Simulation summary

crystal & space group & system & functional & remark & smallest-magnitude principal value of the ⁷³Ge hyperfine tensor [MHz] & ⁷³Ge hyperfine principal value A2 (ordered by magnitude) [MHz] & ⁷³Ge A-tensor eigenvalue of largest magnitude [MHz] \\
\hline
diamond-cubic Ge & Fd-3m & hydrogen at an interstitial site (H_i), at the measured lattice, charge 0, spin 1/2, about D3d symmetry, nucleus: Ge with 4 Ge at 2.45 Å, 6.95 Å from the atom with the most spin, mean of 6 alike & HSE06 & this charge is never the stable one; probably depends on the cell's size; the isotropic part lacks core polarization & -3.26 & -3.30 & -3.39 \\
rutile GeO2 & P4_2/mnm & substitutional osmium impurity at the germanium site (Os_Ge), charge 0, spin 1, about D2h symmetry, nucleus: Ge with 6 O at 1.88 to 1.91 Å, 3.44 Å from the atom with the most spin, mean of 4 alike & HSE06 & the isotropic part lacks core polarization & 1.20 & 1.28 & 1.35 \\
c-Si & - & copper at an interstitial site complexed with germanium on a lattice site (Cu_i–Ge_Si), charge 0, spin 1/2, about C2v symmetry, nucleus: Ge with 4 Si at 2.39 to 2.44 Å and 1 Cu at 2.79 Å, part of the defect, 2.79 Å from the atom with the most spin & HSE06 & probably depends on the cell's size; the isotropic part lacks core polarization & -17.3 & -17.4 & -17.7 \\
m-ZrO2 & - & substitutional magnesium impurity at the zirconium site complexed with a substitutional germanium impurity at the zirconium site (Mg_Zr–Ge_Zr), charge -1, spin 1/2, about C1 symmetry, nucleus: Ge with 6 O at 1.85 to 2.04 Å, part of the defect, 1.85 Å from the atom with the most spin & HSE06 & this charge is never the stable one; the isotropic part lacks core polarization & 8.52 & 8.67 & 9.32 \\